Simulation summary

When Ti₃ZrSb₂P₂ [P3m1] is calculated with r2SCAN meta-GGA, the electron phonon coupling lambda is 0.15, the three lowest branches share of lambda is 12 %, the superconducting temperature is 0.00 K, the superconducting temperature anisotropic is 0.00 K, the Sommerfeld coefficient with phonon enhancement is 7.2 mJ/(K² mol of formula units) and the states of both spins at Fermi level is 0.33 per eV per atom.